First-principles data

NdTaO4 (space group P2/c), at 300 K | r2SCAN meta-GGA | frequency below which heat is carried in 100 nm grains (50%) 85 cm-1 | frequency below which heat is carried in 100 nm grains (90%) 346 cm-1
hexagonal O2 Sc2 Se1 (space group P6_3/mmc), for T = 600 K | r2SCAN meta-GGA | cubic forces at classical thermal displacements percent of harmonic 20 | four phonon percent of heat carrying phonons scattering 8 | tunnelling percent of conductivity 6
trigonal P2 Pd3 S2 Se6 (space group P-3m1) | r2SCAN+rVV10 | rms displacement along one axis at 0 K (Pd) 0.041 Å | rms displacement along one axis at 0 K (P) 0.050 Å | rms displacement along one axis at 0 K (Se) 0.045 Å | rms displacement along one axis at 0 K (S) 0.068 Å
SrHfSi3O9 (space group P-6c2) | r2SCAN meta-GGA (remark: signs depend on the cell's orientation) | piezoelectric strain coefficient (d22) 0.8 pC/N
Sb2O(SO4)2 (space group P41212) | r2SCAN meta-GGA (remark: signs depend on the cell's orientation) | piezoelectric strain coefficient (d14) -18.8 pC/N
monoclinic Ag3 Ca2 O6 Ta1 (space group C2/m), for T = 600 K | r2SCAN meta-GGA | frequency below which heat is carried (50%) 61 cm-1 | frequency below which heat is carried (90%) 218 cm-1
orthorhombic Sn2 Zr1 (space group Fddd) | PBEsol + SOC | highest phonon energy 27 meV
tetragonal Ba1 F1 Sc1 Se2 (space group P4/mmm) | r2SCAN meta-GGA | vibrational free energy (50 K) 29 meV/atom | vibrational free energy (100 K) 24 meV/atom | vibrational free energy (200 K) 2 meV/atom | vibrational free energy (298 K) -31 meV/atom | vibrational free energy (600 K) -175 meV/atom | vibrational free energy (1000 K) -424 meV/atom
hexagonal Mo1 N2 Zn1 (space group P6_3/mmc) | r2SCAN meta-GGA | highest phonon frequency 739 cm-1 | mean phonon frequency 378 cm-1 | Debye temperature of the mean phonon frequency 725 K | widest phonon gap 103 cm-1 | zero point energy 70.3 meV/atom | isochoric specific heat at 298 K 0.392 J/(g K)
rhombohedral Ac1 Na1 Po2 (space group R-3m) | r2SCAN+rVV10 | vibrational free energy (50 K) 13 meV/atom | vibrational free energy (100 K) 3 meV/atom | vibrational free energy (200 K) -33 meV/atom | vibrational free energy (298 K) -80 meV/atom | vibrational free energy (600 K) -271 meV/atom | vibrational free energy (1000 K) -585 meV/atom
triclinic Cr1 Ge2 La6 S14 (space group P1) | r2SCAN meta-GGA | rms displacement along one axis at 0 K (La) 0.037 Å | rms displacement along one axis at 0 K (Cr) 0.051 Å | rms displacement along one axis at 0 K (Ge) 0.040 Å | rms displacement along one axis at 0 K (S) 0.053 Å
monoclinic O6 Si2 Zr1 (space group C2/c), for T = 300 K | r2SCAN meta-GGA | lattice thermal conductivity 9.4 W/(m K) | isotopically pure lattice thermal conductivity 9.4 W/(m K) | lattice thermal conductivity in 100 nm grains 6.1 W/(m K) | lattice thermal diffusivity 4.5 mm²/s | isochoric heat capacity 2.08 MJ/(m³ K) | heat capacity weighted anharmonic linewidth percent of frequency 1.2